[r²SCAN] TiTaO4 (No. 35), (010)-oriented surface: surface energy γ = 0.83 J m-2
[r²SCAN] Cs4Al2O4(O2) (No. 10), (100)-oriented surface: surface energy γ = 0.14 J m-2
[r²SCAN] Zr12O23 (No. 1), (011)-oriented surface: surface energy γ = 1.28 J m-2
[r2SCAN+rVV10] tin sesquiselenide (No. 62), (001)-oriented surface: surface energy γ = 0.21 J m-2
[r²SCAN] Cs4BiSb3 (P21), (010) surface (remark: may be polar): surface energy γ = 0.24 J m-2
[r2SCAN+rVV10] BiTeSe3 (P21/m), (001) surface (remark: perhaps lowered by a distortion): surface energy γ = 0.19 J m-2
[r²SCAN] rock-salt HfC (Fm-3m), (100) surface: surface energy γ = 1.86 J m-2 [expt.: HfC (phase not stated): mean surface energy 2.13 J/m² (1723 K, multiphase equilibrium)]
[r2SCAN+rVV10] Li2Sn2S3 (C2/m), (110) surface: surface energy γ = 0.34 J m-2
[r²SCAN] Be3MoN4 (Pmn21), (230) surface: surface energy γ = 1.09 J m-2
[r2SCAN+U] ZnFeO(PO4) (No. 9), (100)-oriented surface: surface energy γ = 0.38 J m-2
[r2SCAN+rVV10] Mo2Tc (No. 164), (10-11)-oriented surface: surface energy γ = 3.39 J m-2
[r2SCAN+rVV10] Zn4In15GaO4N16 (No. 1), (010)-oriented surface: surface energy γ = 1.57 J m-2